DFT results

We ran r²SCAN on Cd₈SeS₃Te₄ [Pm, monoclinic] (at 2 GPa) and found that its volume is 29 Å³/atom.